Calculated properties

Hf2SnS2Se4 (P3m1) (at 1 GPa) was studied in HSE06+D3, where its unit-cell parameter a equals 3.697 Å, its unit-cell parameter c equals 18.15 Å, its density equals 6.613 g/cm^3, its nearest-neighbor distance averaged over all atoms equals 2.609 Å, its minimum first-shell distance around Hf equals 2.537 Å and its longest Hf bond length in the first coordination shell equals 2.660 Å. ordered Sn0.2Si0.8 (I-4m2) was studied in r²SCAN, where its unit-cell parameter a equals 3.996 Å, its unit-cell parameter c equals 28.44 Å, its density equals 3.380 g/cm^3, its nearest-neighbor distance averaged over all atoms equals 2.420 Å, its minimum first-shell distance around Sn equals 2.554 Å and its longest Sn bond length in the first coordination shell equals 2.554 Å. K2NaTa3O9 (P-3m1) (-2.4% biaxial strain in the (0001) plane) was studied in HSE06, where its unit-cell parameter a equals 5.484 Å, its unit-cell parameter c equals 7.023 Å, its density equals 7.153 g/cm^3, its nearest-neighbor distance averaged over all atoms equals 2.123 Å, its minimum first-shell distance around Ta equals 1.966 Å and its longest Ta bond length in the first coordination shell equals 1.970 Å. Ir2CuAl4 (R-3m) was studied in r²SCAN, where its unit-cell parameter a equals 4.212 Å, its unit-cell parameter c equals 19.97 Å, its density equals 9.029 g/cm^3, its nearest-neighbor distance averaged over all atoms equals 2.503 Å, its minimum first-shell distance around Ir equals 2.477 Å and its longest Ir bond length in the first coordination shell equals 2.883 Å. Within PBEsol, BaCrS2 (P4/nmm) ((001) biaxial strain, ε = +1.5%) is found to have a unit-cell parameter a of 4.602 Å, a unit-cell parameter c of 8.890 Å, a density of 4.471 g/cm^3, a nearest-neighbor distance averaged over all atoms of 2.542 Å, a minimum first-shell distance around Cr of 2.345 Å and a longest Cr bond length in the first coordination shell of 2.422 Å. Within r2SCAN+D3(BJ), Sn4SSe6Te (P3m1) is found to have a unit-cell parameter a of 3.833 Å, a unit-cell parameter c of 25.08 Å, a density of 5.767 g/cm^3, a nearest-neighbor distance averaged over all atoms of 2.715 Å, a minimum first-shell distance around S of 2.627 Å and a longest S bond length in the first coordination shell of 2.627 Å. NiPtBi3 (P21/m) (-0.75% uniaxial strain along [001]) was studied in r²SCAN, where its unit-cell parameter a equals 7.575 Å, its lattice constant b equals 4.114 Å, its unit-cell parameter c equals 7.579 Å, its density equals 12.46 g/cm^3, its nearest-neighbor distance averaged over all atoms equals 2.738 Å and its minimum first-shell distance around Ni equals 2.592 Å. Fe2Pt5Zn (I4/mmm) (FM state) was studied in r²SCAN, where its unit-cell parameter a equals 3.896 Å, its unit-cell parameter c equals 15.16 Å, its density equals 16.64 g/cm^3 and its nearest-neighbor distance averaged over all atoms equals 2.660 Å.